DFT results

compound & space group & functional & result \\
\hline
monoclinic PdAgAu & C2 & r2SCAN & average Bader charge of Pd -0.03 e; average Bader charge of Ag 0.22 e; average Bader charge of Au -0.19 e \\
hexagonal Sc₃CuAu₂Zn₃ & P6̄2m & r2SCAN & g(EF) 0.57 per eV per atom \\
tetragonal SrPd₂GaAs & P4/nmm & r2SCAN & arsenic 4s occupation number per atom 1.7; centre of gravity of the occupied As 4s states with respect to the Fermi energy -11.44 eV; arsenic 4p occupation number per atom 3.9; centre of gravity of the occupied As 4p states with respect to the Fermi energy -3.51 eV \\
rhombohedral ScZrZn₁₇ & R3m & r2SCAN & Sc-site Vzz 0.32 ×10²¹ V/m²; asymmetry parameter η of the Sc EFG tensor 0.00; absolute value of eQV_zz/h at the scandium nucleus 1.71 MHz; highest Sc NQR frequency 0.366 MHz; Zr-site Vzz 0.56 ×10²¹ V/m²; asymmetry parameter η of the Zr EFG tensor 0.00 \\
orthorhombic MnCoAs₂ & Pnnm & r2SCAN & orbital-resolved DOS at EF for Mn 3d (eV⁻¹ per Mn atom) 0.26; orbital-resolved DOS at EF for Co 3d (eV⁻¹ per Co atom) 0.39; orbital-resolved DOS at EF for As 4s (eV⁻¹ per As atom) 0.044; orbital-resolved DOS at EF for As 4p (eV⁻¹ per As atom) 0.29 \\
rhombohedral Y₃Mg₂VS₈ & R3̄m & r2SCAN & V-site Vzz 6.36 ×10²¹ V/m²; asymmetry parameter η of the V EFG tensor 0.61; absolute value of eQV_zz/h at the vanadium nucleus 8.00 MHz; highest V NQR frequency 1.65 MHz \\
tetragonal Mg₃Pt₁₂Cu & P4/mmm & r2SCAN & average Bader charge of Mg 1.66 e; average Bader charge of Pt -0.46 e; average Bader charge of Cu 0.51 e \\
Zr2IrGa2 & P4/mbm & r2SCAN & maximum ρλ over the transport axes 24.0 ×10⁻¹⁶ Ω m² \\
monoclinic K₃CrS₃ & C2/m & r²SCAN+rVV10 & NN Cr–S separation 2.25 Å; NN K–S separation 3.01 Å \\
SmAgSi & P-62m & r2SCAN & reflectivity at 450 nm 51 %; reflectivity at 550 nm 48 %; reflectivity at 633 nm 47 %; reflectivity at 650 nm 47 % \\
tetragonal Au₂PtIn & P4/mmm & r2SCAN & indium 5p occupation number per atom 2.2; centre of gravity of the occupied In 5p states with respect to the Fermi energy -4.79 eV \\
monoclinic SbP₂O₇ & P2₁ & r²SCAN shifted to the HSE06 gap & direct-transition absorption onset at α = 10 × 10⁴ cm⁻¹ 1.33 eV; maximum theoretical PV efficiency for a 0.5-micrometer-thick absorber (direct absorption only) 21.3 % \\
YHI2 & R3m & r²SCAN+rVV10 & average QTAIM atomic volume of Y 14.7 Å^3; average QTAIM atomic volume of H 8.5 Å^3; average QTAIM atomic volume of I 41.5 Å^3 \\
orthorhombic NiTeS & Pmn2₁ & r2SCAN & NN Ni–S separation 2.45 Å; NN Te–S separation 2.47 Å \\
tetragonal Ti₃Co₂Pt & P4/mmm & r2SCAN & net magnetic moment μ 0.48 Bohr magnetons per atom \\
Hg2NiPoO6 & R-3 & HSE06 & computed lowest direct bandgap 0.40 eV \\